When interstitial He (Heᵢ) diffusion in tetragonal AlN₂Ti [I4₁/amd, no. 141] (highest-energy transition state of 3D migration, He with 1 Al and 1 N neighbors, host Al off-site) is calculated with r2SCAN, the shortest helium-aluminum distance is 1.41 Å, the shortest helium-nitrogen distance is 1.65 Å, the He offset from the closest perfect-lattice Al position (a vacancy) is 0.87 Å and the jump length λ of the helium atom is 1.35 Å.